Computed values

crystal & symmetry & system & functional & result \\
\hline
Mo & Im-3m & Ar migration by the interstitial mechanism, at the highest saddle for diffusion in three dimensions, Ar next to 5 Mo & r2SCAN & lower local-mode energy ħω_⊥ of argon transverse to the path (frozen host) 50 meV; vibrational quantum of Ar for the higher of two modes orthogonal to the reaction coordinate (rigid host) 55 meV \\
NiAl & Pm-3m & interstitial Ar, most stable site, Ar next to 4 Ni and 2 Al & r2SCAN & lowest of the three local vibrational mode energies of Ar (host atoms fixed) 35 meV; second-lowest of the three local vibrational mode energies of Ar (host atoms fixed) 36 meV; vibrational quantum hν of Ar in a rigid host (stiffest of three modes) 38 meV \\